DFT results

According to vdW-DF3-opt2, a (010)-oriented monoclinic BiYO4 surface (C2/c) (5.5 Å thick layer) has an ionization energy of 7.17 eV. According to vdW-DF2, the (100) surface of Zn5STe4 (Imm2) (6.3 Å film) has an ionization energy of 5.65 eV. According to rVV10, a two-dimensional crystal of rhombohedral Bi2S2Se (R-3m) (2-layer) has an ionization energy of 6.24 eV. At the HSE06 level, the (100) surface of RbLiZnO2 (I-4m2) (7.0 Å film) shows an ionization energy of 5.15 eV. At the HSE06 level, a (110)-oriented orthorhombic Rb2TeSe2 surface (Cmc21) (6.3 Å thick layer) shows an ionization energy of 4.19 eV. At the HSE06 level, a (010)-oriented monoclinic GaIn3PSb3 surface (Cm) (6.6 Å thick layer) shows an ionization energy of 5.11 eV. At the r2SCAN level, the (001) surface of AgAuTe (C2/m) (5.6 Å film) shows an ionization energy of 5.38 eV. According to HISS, a (010)-oriented monoclinic HgCd2Mg2S5 surface (Cm) (8.2 Å thick layer) has an ionization energy of 7.13 eV. At the PBEsol level, the (010) surface of Rb3Li2I5 (Immm) (9.1 Å film) shows an ionization energy of 5.21 eV. According to PBEsol, a two-dimensional crystal of Mo2SSe2Te (remark: doubtful) has an ionization energy of 4.97 eV. At the HSE12s level, a two-dimensional crystal of SnTiS3Se (remark: doubtful) shows an ionization energy of 6.61 eV. According to r2SCAN, a (100)-oriented tetragonal TcCoSr2O6 surface (I4/m) (5.5 Å thick layer) (remark: not the ground state) has an ionization energy of 4.14 eV. At the BEEF-vdW level, a (010)-oriented monoclinic ZrIn2F6 surface (C2/m) (15.5 Å thick layer) shows an ionization energy of 6.88 eV. At the r2SCAN level, a film with its surfaces parallel to the (010) planes of AlYO3 (film thickness ~11 Å, plane indexed on the ordered lattice, Se replacing the outermost O atoms) shows an ionization energy of 5.58 eV. According to vdW-DF3-opt2, a (001)-oriented orthorhombic Cu2LiKBr4 surface (I222) (8.3 Å thick layer) has an ionization energy of 5.70 eV. According to PBEsol, a (110)-oriented monoclinic MoYN3 surface (P21/m) (11.9 Å thick layer) has an ionization energy of 5.52 eV.